Computed values

an interstitial N2 molecule in amorphous In-Ga-Zn oxide (In:Ga:Zn = 3:1:2), mean over sites beside voids, Fermi level at the conduction band minimum, against N2 gas; HSE06 (remark: a learned potential made the glass; not checked against measurements; without dispersion); energy of formation for charge state 0 1.42 eV